1. the gas-phase silylation YCp3 + SiH4 → Y(SiH3)Cp2 + CpH: ωB97X-D3(BJ) r(Y–Si) for the bond formed in the first product 2.86 Å, MBO of the newly formed Y–Si bond in product 1 0.82, net atomic charge of Y in the first product by Hirshfeld partitioning 0.55 e, H-C distance (new bond, second product) 1.11 Å, Mayer bond order (MBO) of the newly formed H–C bond in the second product 0.92